Calculated properties

* amorphous SiO2 with 4.1 OH per nm², etch step (*O)3SiF + CF4(g) → (*O)2SiF2 + *OCF3 (CF4 breaking the Si-O back bond), at the Si that starts bonded to F at 1.56, O at 1.61, O at 1.62 and O at 1.63 Å, whose 1.63 Å bond breaks, 1.45 nm² cell: transition-state theory on HSE06-D3(BJ)//r2SCAN+rVV10 (remark: r2SCAN+rVV10 missed its lab check on barriers; one patch of a glass that a learned potential made; one site of one small amorphous model; the surface is metastable, as it has a lower form) log base 10 of the number of barrier crossings per second per open site from the gas at 25 °C and 1 Torr -45.9, log base 10 of the number of barrier crossings per second per open site from the gas at 250 °C and 1 Torr -25.2, log base 10 of the number of barrier crossings per second per open site from the gas at 600 °C and 1 Torr -14.0, log10 of the forward rate constant (s⁻¹) at 25 °C, starting from the adsorbed reactant -43.7, log10 of the forward rate constant (s⁻¹) at 250 °C, starting from the adsorbed reactant -19.8, log10 of the forward rate constant (s⁻¹) at 600 °C, starting from the adsorbed reactant -7.1
* Si(100) 2×1 with both atoms of every dimer bearing one Cl, etch step Cl2(g) → Cl (held as an anion, near the surface but with no covalent bond to it) + Cl (on the site's own Si and its neighbour Si), with the surface's Si-Si (the named bond) parted (the first reaction of Cl2 near the Si-Si dimer bond of (*Ge)(*Si)(*SiCl)SiCl; Ge in place of one of the site's Si neighbours), 1.18 nm² surface cell: transition-state theory on r2SCAN+rVV10 (remark: this method missed its lab check on barriers; another bond may react more easily) log10 of the rate in s⁻¹ at which a free site reacts over the barrier with the gas at 1 Torr, 25 °C -5.9, log10 of the rate in s⁻¹ at which a free site reacts over the barrier with the gas at 1 Torr, 250 °C -2.3, log10 of the rate in s⁻¹ at which a free site reacts over the barrier with the gas at 1 Torr, 600 °C -0.3, base-10 logarithm of the forward rate constant in s⁻¹ at 25 °C, with the adsorbed state as the initial state 0.9, base-10 logarithm of the forward rate constant in s⁻¹ at 250 °C, with the adsorbed state as the initial state 5.5